Calculated properties

formula & symmetry & theory & E$_{f}$ [eV/atom] & lab value \\
\hline
NbNF$_{2}$ & P4mm, tetragonal & HSE06 & -2.09 & - \\
RbBeCl$_{3}$ & C2/m, monoclinic & r2SCAN+rVV10 & -2.02 & - \\
CsBeCl$_{3}$ & Pnma, orthorhombic & r2SCAN+rVV10 & -2.04 & - \\
copper diselenite (CuSe$_{2}$O$_{5}$) & C2/c, monoclinic & r2SCAN & -0.77 & - \\
Na$_{3}$RhH$_{4}$ & I4/mmm, tetragonal & r2SCAN & -0.33 & - \\
BeScAlS$_{4}$ & Pnma, orthorhombic & r2SCANh & -1.59 & - \\
K$_{2}$HfP$_{2}$ & Ibam, orthorhombic & PBE & -0.71 & - \\
LuZnF$_{5}$ & P2/c, monoclinic & PBE & -3.22 & - \\
VCoB$_{8}$ & P2$_{1}$/c, monoclinic & PBE & -0.18 & - \\
AlSCl & Pmn2$_{1}$, orthorhombic & r2SCAN+rVV10 & -1.50 & - \\
VOBr2 & Imm2 & PBE & -1.42 & - \\
WC-type rhenium monocarbide & - & r2SCAN & 0.19 & - \\
nickel sulfate (NiSO$_{4}$) & Cmcm, orthorhombic & r2SCAN & -1.41 & formation enthalpy = -216 kcal/mol (298 K) \\
aluminum vanadate (AlVO$_{4}$) & Pnnm, orthorhombic & r2SCAN & -2.82 & - \\
Rb$_{9}$Ni$_{8}$O$_{17}$ & Imm2, orthorhombic & r2SCAN+U & -1.19 & - \\
Rh9H & I4/mmm & r2SCAN & 0.03 & - \\